Computed values

Calculations on a thin (100)-oriented layer of AgAl (t_film ≈ 9 Å, surface ∥ parent {110}_cubic, outermost Al → Ga) with DFT-r2SCAN yield a work function φ of 4.20 eV.